Task: estimate the LDA result for layered LiCoO2 (R-3m) (at 10 GPa).
Answer: mean electron mass 1.60 electron masses

Q: What does PBEsol give for BaMg2As2 (P-3m1) (on the lattice of BaMg2Sb2)?
A: The mean electron mass is 0.08 electron masses.

Q: What does BLYP give for cubic BAs (F-43m)?
A: The mean electron mass is 0.32 electron masses.

Task: estimate the PBEsol result for hexagonal Li3P (P63/mmc) (+2% biaxial strain in the (11-20) plane).
Answer: mean electron mass 0.29 electron masses

Task: estimate the LDA result for GaAlP2 (P-4m2) (+2.4% biaxial strain in the (110) plane).
Answer: mean electron mass 0.33 electron masses

Q: What does PBEsol give for rosiaite-type SrSb2O6?
A: The mean electron mass is 0.40 electron masses.

Q: What does WC give for TlCl (Fm-3m)?
A: The mean electron mass is 0.32 electron masses.
As measured, TlCl (phase not stated) has an electron mass of 0.551 m_e (polaron mass, at 5 K or lower, cyclotron resonance).

Q: What does PBEsol give for wurtzite AlN (P63mc) (-1.5% uniaxial strain along [1-100])?
A: The mean electron mass is 0.30 electron masses.

Q: What does PBE give for zinc-blende SiGe (-0.5% biaxial strain in the (001) plane)?
A: The mean electron mass is 0.27 electron masses.

Q: What does mBJ give for O3-type NaCoO2 (+1% biaxial strain in the (0001) plane, other dimensions held)?
A: The mean electron mass is 1.85 electron masses.

Q: What does SCAN give for HfNiGe (F-43m)?
A: The mean electron mass is 0.62 electron masses.

Q: What does RPBE give for zinc-blende InP (F-43m) (+1.5% biaxial strain in the (001) plane, other dimensions held) (remark: doubtful: the gap is so narrow that the bands may be inverted)?
A: The mean electron mass is 0.02 electron masses.
When unstrained InP (F-43m) is measured, the electron mass is 0.077 m_e (conductivity).

Q: What does PBE give for HfSnO4 (I4_1md)?
A: The mean electron mass is 0.32 electron masses.

Task: estimate the PBEsol+D3(BJ) result for HgZnS2 (P3m1).
Answer: mean electron mass 0.06 electron masses

Task: estimate the PW91 result for zinc-blende CdTe (F-43m) (at 1 GPa).
Answer: mean electron mass 0.06 electron masses
Measurements on CdTe (zincblende, F-43m) at ambient pressure find an electron mass of 0.11 m_e (300 K).

Q: What does PBE+D3(BJ) give for cubic GaP (-2.25% biaxial strain in the (001) plane, other dimensions held)?
A: The mean electron mass is 0.32 electron masses.
As measured, unstrained GaP (zincblende, F-43m) has an electron mass of 0.35 m_e (X minimum).